{"formula": "PbTiO3 crystallized in a perovskite lattice", "case": "(111) film at -2% biaxial strain, space group P1", "xc": "r²SCAN+rVV10", "remark": "not checked against measurements; functionals give different space groups; one mode may be slightly unstable", "mean distance between lead and its coordinating neighbours [angstrom]": 2.685, "min. Pb bond length [angstrom]": 2.491, "ECN of Pb": 9.6, "maximum displacement of lead atoms from their ideal sites [angstrom]": 0.36, "mean distance between titanium and its coordinating neighbours [angstrom]": 1.931, "min. Ti bond length [angstrom]": 1.812}